First-principles data

compound, case, functional, remark, Zn 1s XPS binding energy shift (initial-state approximation) referenced to the mean of all Zn sites in the defect-free film [eV], initial-state Zn 1s core-level binding energy shift relative to the same atom in the defect-free structure [eV]
melt-quenched amorphous InGaZnO4 (quench rate 270 K/ps), "Zn atom (bonded to 4 O; 2.36 Å from the defect) at interstitial H (charge +1; as a hydroxyl; nearest metals Zn at 2.4 Å, Zn at 2.5 Å, Zn at 2.6 Å, Ga at 2.6 Å and In at 2.6 Å)", r²SCAN, "not checked against measurements; a learned potential made the glass; without the cell's charged background, about 0.2 eV higher per unit of positive charge; with the core hole its sign may differ", 0.30, 0.08